Simulation summary

Compound; Case; Theory; Remark; Result
a Ga dangling bond (backed by two As and one O) near the interface of Al2O3 on cation-terminated In0.5Ga0.5As(001); 0.5 Å into the In0.5Ga0.5As from interface 2, the lower cation-terminated (001) face of In0.5Ga0.5As against Al2O3, total charge 0, reaction: Ga-H → bare Ga + H on a nearby anion; HSE06 hybrid DFT; "one path at one site in one model; not checked against measurements"; forward activation energy 1.19 eV
•Si≡C_3 centre near the polar-face 4H-SiC/SiO2 interface; 0.8 Å into the 4H-SiC from interface 1, the Si face, (0001), of 4H-SiC against SiO2, total charge 0, reaction: Si-H + H′2 → Si-H′ + HH′; r2SCAN meta-GGA; "one path at one site in one model; an end point may not be fully relaxed; the reactants have a lower arrangement; the same calculation in HSE06 missed its lab check"; forward activation energy 2.65 eV
Si dangling bond (three O back bonds) near the SiO2/Si(001) interface (model 3); 3.6 Å into the amorphous SiO2 from interface 2, total charge 0, reaction: Si-H + H2O → Si-OH + H2; RPBE; "one path at one site in one model; not checked against measurements"; "forward activation energy 1.41 eV; ETS − EFS 2.08 eV; reaction energy -0.66 eV"
an O vacancy near the interface of amorphous HfO2 on amorphous SiO2 (model 2); 1.2 Å into the amorphous SiO2 from interface 1, total charge 0, reaction: Si-Si + H2O → Si-OH + H-Si; RPBE; "one path at one site in one model; not checked against measurements"; "forward activation energy 2.33 eV; ETS − EFS 1.84 eV; reaction energy 0.49 eV"
an O vacancy near the interface of SiO2 on Si0.75Ge0.25(110) strained to Si; 0.1 Å into the Si0.75Ge0.25 from interface 1, total charge +1, reaction: Si-H-Si → Si-Si + H on a nearby anion; HSE06 hybrid DFT; "one path at one site in one model; not checked against measurements"; forward activation energy 1.87 eV
intact Hf–O bond close to the HfO2/InAs(001) interface with In termination; 3.2 Å into the amorphous HfO2 from interface 1, the upper cation-terminated (001) face of InAs against HfO2, total charge 0, reaction: among the atoms of Hf-O + H2, a step that breaks In-O, In-O, O-Hf, O-Hf, Hf-O and H-H and forms In-O, In-H, O-Hf, O-H, O-Hf, Hf-O and Hf-O; r²SCAN+rVV10; "one path at one site in one model; a more direct path may be much lower; not checked against measurements"; "forward activation energy 0.81 eV; ETS − EFS 0.49 eV"
an As dangling bond (backed by three Ga) near the interface of HfO2 on GaAs(110); 1.2 Å into the GaAs from interface 2, the lower (110) face of GaAs against HfO2, total charge 0, reaction: As-H → bare As + H in a nearby bond; RPBE; "one path at one site in one model; the bonds that change differ from those named; not checked against measurements"; "forward activation energy 1.21 eV; ETS − EFS 1.21 eV; reaction energy 0.00 eV"
regular (non-defect) O atom near the interface of an amorphous Al2O3 overlayer on SnO(001); 6.0 Å into the amorphous Al2O3 from interface 1, total charge +1, reaction: O-H → H on another O, sought towards the channel's middle; r²SCAN+rVV10; "one path at one site in one model; not checked against measurements"; forward activation energy 0.59 eV
a Si dangling bond (backed by two Si and one Ge) near the interface of HfO2/SiO2 on Si0.5Ge0.5(001) strained to Si; 0.6 Å into the Si0.5Ge0.5 from interface 4, the lower (001) face of Si0.5Ge0.5 against SiO2, total charge +1, reaction: Si-H + H on an anion → bare Si + H2; HISS; "one path at one site in one model; the reactants have a lower arrangement; the same calculation in HSE06 missed its lab check"; "forward activation energy 1.36 eV; reaction energy 1.03 eV"
SiO2/Si0.5Ge0.5(001) strained to Si; Si dangling bond (backed by two Si and one Ge, a centre of the Pb family) near the interface, 0.9 Å into the Si0.5Ge0.5 from interface 1, total charge 0, reaction: Si-H + H2O → Si-OH + H2; HISS; "one path at one site in one model; the reactants have a lower arrangement; not checked against measurements"; "forward activation energy 1.59 eV; reaction energy -0.43 eV"
an N dangling bond (backed by three Ga) near the interface of SiO2 on the polar faces of Al0.25Ga0.75N; 0.9 Å into the Al0.25Ga0.75N from interface 2, the N face, (000-1), of Al0.25Ga0.75N against SiO2, total charge 0, reaction: N-H + H′2 → N-H′ + HH′; HISS; "one path at one site in one model; not checked against measurements"; "forward activation energy 2.65 eV; ETS − EFS 2.65 eV; reaction energy 0.00 eV"
a regular Si-O bond near the interface of HfO2/SiO2 on Si0.75Ge0.25(001) strained to Si; 0.5 Å into the amorphous SiO2 from interface 1, the upper (001) face of Si0.75Ge0.25 against SiO2, total charge 0, reaction: Si-O + HCl → Si-Cl + H-O; HISS; "one path at one site in one model; an end point may not be fully relaxed; not checked against measurements"; "forward activation energy 0.73 eV; ETS − EFS 0.82 eV; reaction energy -0.09 eV"
nitrogen dangling bond with two Ga and one Al back-bond neighbors near the interface between Al2O3 and Al0.25Ga0.75N(0001); 1.1 Å into the Al0.25Ga0.75N from interface 2, the N face, (000-1), of Al0.25Ga0.75N against Al2O3, total charge 0, reaction: N-H → bare N + H on a nearby anion; RPBE; "one path at one site in one model; no saddle lies above both ends; not checked against measurements"; forward activation energy 2.06 eV
intact Ga–O bond close to the SiO2/polar-face GaN interface; 0.0 Å into the GaN from interface 1, the Ga face, (0001), of GaN against SiO2, total charge 0, reaction: Ga-O + H2 → Ga-H + H-O; HISS; "one path at one site in one model; an end point may not be fully relaxed; not checked against measurements"; "forward activation energy 0.07 eV; ETS − EFS 1.07 eV; reaction energy -1.00 eV"
dangling bond on an N atom bonded to two Si and one Ga, near Si3N4/polar-Al0.25Ga0.75N interfaces; 1.4 Å into the amorphous Si3N4 from interface 1, the metal face, (0001), of Al0.25Ga0.75N against Si3N4, total charge 0, reaction: N-H → bare N + H on a nearby anion; r2SCAN meta-GGA; "one path at one site in one model; a route with other bond changes is lower; not checked against measurements"; "forward activation energy 1.28 eV; ETS − EFS 0.30 eV"
an O vacancy near the interface of Al2O3 on Ge(001); 6.0 Å into the amorphous Al2O3 from interface 1, the upper (001) face of Ge against Al2O3, total charge +1, reaction: H in the O vacancy → the vacancy + H on a nearby anion; HSE06 hybrid DFT; "one path at one site in one model; a route with other bond changes is lower; an end point may not be fully relaxed; more than one step, with one saddle converged; the path dips below its start; not checked against measurements"; forward activation energy 2.54 eV